Computed values

1. NaGaBr4 (Pnma), tellurium at the bromine position (site 1 of 3), site fraction 1/16: B3LYP computed widest gap near the Fermi level 1.849 eV, computed gap between filled and empty levels 1.681 eV, net spin moment of the cell 1 μB, largest spin moment on one atom 0.618 μB